Computed values

1. B$_2$H$_6$/fluorinated w-ZnO(10$\bar{1}$0) (11.9 F nm⁻²), coverage 0.75 per nm², reacted: 1 of its B on 1 O, 1 of its H on 1 Zn, rearranged, and in the adsorbate 1 B-H bond opened, and in the surface 1 Zn-O bond opened and 1 Zn-O bond formed: ωB97M-V//r²SCAN+rVV10 (remark: not checked against measurements; the surface is metastable, as it has a lower form; other products may be lower) reactive adsorption energy from the gas (negative if exothermic) -0.40 eV
2. gaseous MoO2Cl(OtBu), name: (tert-butoxo)chlorodioxomolybdenum: binary-encounter-Bethe (BEB) theory on Hartree-Fock orbitals with an ωB97M-V threshold (remark: not checked against measurements; Hartree-Fock's electronic state may differ from DFT's) peak total electron-impact ionization cross section 19.6 Å², electron energy at the peak of the ionization cross section 86 eV
3. the reaction AlH3(N(CH3)3)* → AlH2(N(CH3)3)* + H* on Al/Ni-terminated NiAl(110) precovered with 8.5 CO per nm², 0.94 nm² cell: r²SCAN+rVV10//rev-vdW-DF2 (remark: the same calculation in rev-vdW-DF2 missed its lab check on clean surfaces' barriers; the saddle has no imaginary mode on a rigid slab; the layer rearranges into a higher form than its reference, and a lower one may exist) activation barrier from the adsorbed reactant 0.28 eV, energy of the transition state relative to the gas-phase reactant -0.79 eV, energy of the transition state less that on the clean surface, both relative to the gas 1.47 eV
4. amorphous multicomponent oxide with In, Ga and Zn cations in a mole ratio of 2:1:1, O atom (bonded to 1 In, 2 Ga and 1 Zn; 2.76 Å from the defect) at an O vacancy holding one H (charge -1; as H on metal; the missing O was bonded to 2 In and 1 Ga; nearest metals In at 1.9 Å, Ga at 2.1 Å, In at 2.3 Å, Zn at 2.7 Å and Zn at 3.2 Å): LAK on r²SCAN geometries (remark: such values missed their lab check; a learned potential made the glass; it may ionize in a larger cell; metals trap two of the electrons, and in HSE06 such forms are almost never as stable as charge +1) quadrupole coupling C_Q of ¹⁷O -2.66 MHz
5. the gas-phase dissociative ionization e⁻ + SnCl3(StBu) → SnCl3⁺ + StBu + 2 e⁻: B2GP-PLYP-D3(BJ)//ωB97X-D3(BJ) (remark: not checked against measurements) thermochemical threshold energy at 0 K 11.56 eV
6. YIr2Si2 (I4/mmm), r2SCAN structure: HSE06 + Boltzmann transport with a constant mean free path (remark: the same calculation in r2SCAN missed its lab check) ordinary weak-field Hall coefficient at 295 K (negative if electron-like) (field along a) 4.26 ×10⁻¹⁰ m³/C, ordinary weak-field Hall coefficient at 295 K (negative if electron-like) (field along c) 0.280 ×10⁻¹⁰ m³/C, ordinary weak-field Hall coefficient at 295 K (negative if electron-like) (averaged over directions) 2.93 ×10⁻¹⁰ m³/C
7. unsupported 10-cation-layer ZrO$_2$ ($\bar{1}$01) slab cleaved from the monoclinic P21/c phase, without adsorbed species: r²SCAN+rVV10 (remark: not checked against measurements) mean bond length of O bound to 2 cations (at the surface) 2.00 Å, mean Bader charge of O bound to 2 cations (at the surface) -1.29 e, mean bond length of O bound to 3 cations (at the surface) 2.11 Å, mean Bader charge of O bound to 3 cations (at the surface) -1.31 e
8. gaseous AlC6H16NO in the saturated vapor over solid Al2(dmae)2(Me)4, molecular crystal, space group Pccn, 4 formula units per primitive cell, hypothetical packing copied from the In analogue: r²SCAN-D4//rev-vdW-DF2 (remark: the same calculation in rev-vdW-DF2 missed its lab check on differences between like compounds; melting and decomposition are ignored; this method overstates metal-organics' vapor pressures, on average over tenfold) mole fraction (at the temperature where the vapor pressure is 1 Torr) 0.00027